DFT results

Ru2Ir, (0001) film, about 13 Å thick ({111} on the underlying cubic axes) | GGA-PBEsol | density of states within about 0.2 eV of the Fermi level 1.167 states/eV per atom
(0 0 1) ordered Sn0.5Ge0.5O2 surface (P-42_1m, no. 113), 6.1 Å slab | RPBE+D3 | electron affinity 6.26 eV
(0 0 1) MoSi6W2 surface (C222, no. 21), 19.8 Å slab | HSE03 | calculated band gap 0.00 eV
rock-salt TlBr (Fm-3m), neutral Tl vacancy, 32-atom cell, Br-rich | r²SCAN (remark: doubtful: it includes the strain energy of another functional's geometry) | formation energy 0.17 eV
ordered Ga0.75Al0.25P (P3m1, no. 156), Si replacing Ga (site 2 of 3), with 8.33% silicon | r²SCAN (remark: doubtful) | net spin moment of the cell 0.336 μB | largest spin moment on one atom 0.024 μB
ordered Mg0.5Cd0.5I1.5Cl0.5, two-dimensional crystal | LDA | ionization potential 6.34 eV
L10 NiPt (P4/mmm, no. 123) | GGA-PBE | formation energy -0.10 eV per atom [experiment: Pt0.5Ni0.5 (alloy, Fm-3m): formation enthalpy = -9.264 kJ/mol (298 K, solid solution, from solid Pt and Ni)]
PtS2 (platinum disulfide) (P-3m1, no. 164), two-dimensional crystal, 2 monolayers | MS2 | electron affinity 4.68 eV